Calculated properties

cubic MnCs₂Cl₆ in #225 was studied in HSE06, where its HSE06 band gap reduction on ferromagnetic spin alignment equals 0.14 eV and its HSE06 band gap in the ferromagnetic state equals 2.09 eV.